[PET-OMat-S (machine-learned potential)] In4PAsSb2 (space group P-4m2): average volume per atom = 32 Å^3/atom
[PBEsol] Al2YLa (space group Fm-3m) (remark: doubtful): average Fermi velocity = 5.252 10⁵ m/s